First-principles data

CdPbS3Sn [P3m1], (11-20) face, slab thickness = 6.0 Å
functional: r²SCAN
ionization potential (IP): 4.9 eV

LaCoPdP2, (110) film, about 8 Å thick ({100} on the underlying tetragonal axes), with Fe for the outermost Co
functional: PBEsol
density of states within about 0.2 eV of the Fermi energy: 0.698 states/eV per atom
near-EF spin polarization: -22.36 %
maximum local spin moment: 1.696 μB

Zr3Ru2Sn3 [P-62m]
functional: r²SCAN
density of states within about 0.4 eV of the Fermi energy: 0.421 states/eV per atom

AlFeGe [P4/nmm], (001) face, slab thickness = 16.4 Å
functional: HSE06
density of states within about 0.2 eV of the Fermi energy: 0.317 states/eV per atom

chalcopyrite AlCuS2 [I-42d], germanium-for-aluminum substitution (Ge(Al)), 1 out of 8
functional: LDA
remark: doubtful: it includes the strain energy of another functional's geometry
substitution energy E_sub: 2.9 eV

Co2NiPd [I-4m2], (100) face, slab thickness = 3.6 Å
functional: PBEsol
magnetic moment per atom: 1.2 μB per atom

Cs2Ni3S4 [Fmmm], (110) face, slab thickness = 10.1 Å
functional: r2SCAN+rVV10
electron affinity: 3.5 eV

Cu2O4ScY [P-3m1], (11-20) face, slab thickness = 6.7 Å
functional: MACE-MPA-0+D3(BJ) (machine-learned potential)
E_surf: 1.2 J/m^2

CGe9, film with its surfaces parallel to the (010) planes, approximately 8 Å thick, with Si on the outermost Ge sites
functional: LDA
electron affinity: 4.8 eV

LuSn2, film with its surfaces parallel to the (001) planes, ≈8-Å-thick layer
functional: PBEsol
calculated energy gap: 0.0 eV

Ba3CaO6Sr2 [P-62m]
functional: HSEsol
remark: doubtful: it includes the strain energy of another functional's geometry
mixing enthalpy with respect to P-6m2 BaSrO2 and P-6m2 BaCaO2: 3.449 meV per atom

InSe [Cm]
functional: r2SCAN+D3(BJ)
unit-cell edge length a: 6.968 angstrom
unit-cell edge length b: 4.024 angstrom
lattice constant c: 8.749 angstrom
ρ: 5.443 g cm⁻³
mean NN distance: 2.644 angstrom
average bond length from In to its 4 closest atoms: 2.680 angstrom
measured: InSe (phase not stated): density = 5.55 g/cm³

reidite (O4SiZr), chromium-for-zirconium substitution (Cr(Zr)), 1 out of 8
functional: r²SCAN
M_tot per cell: 2 μB
maximum local spin moment: 2.056 μB

AsRhV [Pnma]
functional: r²SCAN
remark: doubtful
volume per atom: 15 Å³ per atom

Cu2ZnSiS2Se2 [C2], Cl substituting for S, 6.25% Cl
functional: HSE06
remark: doubtful: the cells may differ in a second way, such as a distortion that only some of them made, so their differences needn't come from the stated change
calculated width of the largest electronic gap close to EF: 1.938 eV

Fe2IrPt3Rh3 [Cm]
functional: PBEsol
remark: not the ground state
density of states within about 0.4 eV of the Fermi energy: 1.194 states/eV per atom
near-EF spin polarization: 3.68 %
maximum local spin moment: 2.890 μB
mixing enthalpy with respect to C2/m Fe2Ir4Pt3 and C2/m Fe2Rh4Pt3: -7.800 meV per atom

Mg2Sb2Zn [P3m1]
functional: HSE06
calculated width of the largest electronic gap close to EF: 0.206 eV
calculated E_LUMO − E_HOMO: 0.206 eV

AuMn2N [R-3m]
functional: r²SCAN
magnetic moment per atom: 1.4 μB per atom

GaPTe2Se2 [P1]
functional: PBEsol
electron effective mass: 0.64 m_0

TlMnAlF6 [P312]
functional: r2SCAN+rVV10
calculated width of the largest electronic gap close to EF: 3.663 eV
calculated E_LUMO − E_HOMO: 3.663 eV

Ir4Mn [I4/m], (001) face, slab thickness = 3.8 Å
functional: r2SCAN+SOC
remark: not the ground state
E_surf: 2.7 J/m^2

Cd3Te7Zn4 [R3m], indium-for-cadmium substitution (In(Cd)) (site 2 of 3), 1 out of 9
functional: HSE06
calculated width of the largest electronic gap close to EF: 1.278 eV
calculated E_LUMO − E_HOMO: 0.000 eV

Co3FeNi2 [P-1]
functional: r²SCAN
ρ: 8.914 g cm⁻³
mean NN distance: 2.442 angstrom
unit-cell edge length a: 4.946 angstrom
unit-cell edge length b: 5.541 angstrom
lattice constant c: 5.568 angstrom
average bond length from Co to its 12 closest atoms: 2.486 angstrom

Mg3S2Se [Cc]
functional: HSE06
calculated minimum direct band gap: 4.068 eV